First-principles data

Within r2SCAN+rVV10, an I atom (bonded to 3 Mo of the surface; one of 2 alike) of reacted SiH2I2 (split into Si (on Mo), 2 × H (on Mo) and 2 × I (on Mo)) on adsorbate-free Mo (110) facet (at a coverage of 0.89/nm²) (remark: other products may be lower) is found to have a minimum adsorbate–substrate bond length d(I–Mo) of 2.83 angstrom, a length of the longest bond from iodine to surface molybdenum of 2.92 angstrom and a height above the topmost non-hydrogen atom of the adsorbate-free surface of 2.3 angstrom.